Calculated properties

At the ωB97M-V//PBE0-D3(BJ) level, the gas-phase reaction IrCp(CO)(PMe3) → IrCp(CO) + PMe3 (remark: not checked against measurements; a ground state's spin is unsure) shows a reaction enthalpy for bond cleavage at 298 K of 296.0 kJ/mol, a ΔG_rxn at 298 K and 1 bar of 242 kJ/mol, a ΔG_rxn at 500 K and 1 bar of 203 kJ/mol and a ΔG_rxn at 700 K and 1 bar of 166 kJ/mol.

At the ωB97M(2)//PBE0-D3(BJ) level, the gas-phase reaction NbCl4(NiPr2) → NbCl4 + NiPr2 (remark: not checked against measurements) shows a reaction enthalpy for bond cleavage at 298 K of 262.3 kJ/mol.

At the r2SCAN-D4//PBE0-D3(BJ) level, the gas-phase reaction SnMe3(SiH3) → SnMe2(SiH3) + Me shows a reaction enthalpy for bond cleavage at 298 K of 257.8 kJ/mol.

At the ωB97M-V//PBE0-D3(BJ) level, the gas-phase reaction NHI2 → NHI + I (remark: not checked against measurements) shows a reaction enthalpy for bond cleavage at 298 K of 127.2 kJ/mol, a ΔG_rxn at 298 K and 1 bar of 89 kJ/mol, a ΔG_rxn at 500 K and 1 bar of 63 kJ/mol and a ΔG_rxn at 700 K and 1 bar of 37 kJ/mol.

At the ωB97M(2)//PBE0-D3(BJ) level, the gas-phase reaction InMeCl2 → InCl2 + Me (remark: not checked against measurements) shows a reaction enthalpy for bond cleavage at 298 K of 268.3 kJ/mol.

At the PBE0-D3(BJ) level, the gas-phase reaction GeI4 → GeI3 + I shows a reaction enthalpy for bond cleavage at 298 K of 214.4 kJ/mol and a reaction entropy at 298 K and 1 bar of 155 J/(mol K).

At the ωB97M-V//PBE0-D3(BJ) level, the gas-phase reaction AlCl2(OiPr) → AlCl(OiPr) + Cl (remark: not checked against measurements) shows a reaction enthalpy for bond cleavage at 298 K of 498.4 kJ/mol, a ΔG_rxn at 298 K and 1 bar of 457 kJ/mol, a ΔG_rxn at 500 K and 1 bar of 429 kJ/mol and a ΔG_rxn at 700 K and 1 bar of 401 kJ/mol.

According to r2SCAN-D4//PBE0-D3(BJ), the gas-phase reaction TaCl4(OiPr) → TaCl4 + OiPr (remark: not checked against measurements) has a reaction enthalpy for bond cleavage at 298 K of 392.3 kJ/mol.

According to ωB97M-V//PBE0-D3(BJ), the gas-phase reaction AsCl2(NiPr2) → AsCl2 + NiPr2 (remark: not checked against measurements) has a reaction enthalpy for bond cleavage at 298 K of 244.7 kJ/mol, a ΔG_rxn at 298 K and 1 bar of 186 kJ/mol, a ΔG_rxn at 500 K and 1 bar of 145 kJ/mol and a ΔG_rxn at 700 K and 1 bar of 105 kJ/mol.

According to ωB97M-V//PBE0-D3(BJ), the gas-phase reaction Sr(OAc)2 → Sr(OAc) + OAc (remark: not checked against measurements) has a reaction enthalpy for bond cleavage at 298 K of 542.8 kJ/mol, a ΔG_rxn at 298 K and 1 bar of 491 kJ/mol, a ΔG_rxn at 500 K and 1 bar of 452 kJ/mol and a ΔG_rxn at 700 K and 1 bar of 414 kJ/mol.

At the r2SCAN-D4//PBE0-D3(BJ) level, the gas-phase reaction AuMe3(PMe3) → AuMe3 + PMe3 (remark: this method missed its lab check) shows a reaction enthalpy for bond cleavage at 298 K of 178.9 kJ/mol.

According to CCSD(T)//PBE0-D3(BJ), the gas-phase reaction Rh(acac)(C2H4)2 → Rh(acac)(C2H4) + C2H4 (acac: acetylacetonato) (remark: not checked against measurements) has a reaction enthalpy for bond cleavage at 298 K of 184.6 kJ/mol.